compound; space group; theory; result
CePuH2Cl4; P-6m2; r2SCAN+rVV10; "electron DOS effective mass 16 m_e; Nc at 300 K 1.6e+21 cm^-3; spacing of the two lowest conduction bands in the spin channel of the CBM 0.09 eV; mh* 42 m_e; density of states effective mass of holes 16 m_e; effective DOS Nv (T = 300 K) 1.7e+21 cm^-3"
La4ZnGe3; Pmm2, #25; r2SCAN; "mean Bader charge on lanthanum atoms 1.24 e; mean Bader charge on zinc atoms -0.89 e; mean Bader charge on germanium atoms -1.35 e"